1. C3H5Cl3MnN2 (space group C2/c): r²SCAN+rVV10 mean net atomic charge of Mn from Bader analysis 1.43 e, mean net atomic charge of C from Bader analysis 0.31 e, mean net atomic charge of N from Bader analysis -0.84 e, mean net atomic charge of H from Bader analysis 0.31 e, mean net atomic charge of Cl from Bader analysis -0.74 e
2. ScZrCo10 (space group Pmmm): r²SCAN mean net atomic charge of Sc from Bader analysis 1.60 e, mean net atomic charge of Zr from Bader analysis 1.67 e, mean net atomic charge of Co from Bader analysis -0.33 e
3. Cs2U3OsO12 (space group R-3m): r²SCAN mean net atomic charge of Cs from Bader analysis 0.92 e, mean net atomic charge of U from Bader analysis 2.97 e, mean net atomic charge of Os from Bader analysis 2.50 e, mean net atomic charge of O from Bader analysis -1.10 e
4. KNa2BaFeTi3Si4O18 (space group P1): r²SCAN+U mean net atomic charge of K from Bader analysis 0.87 e, mean net atomic charge of Na from Bader analysis 0.89 e, mean net atomic charge of Ba from Bader analysis 1.66 e, mean net atomic charge of Fe from Bader analysis 1.94 e, mean net atomic charge of Ti from Bader analysis 2.38 e, mean net atomic charge of Si from Bader analysis 3.32 e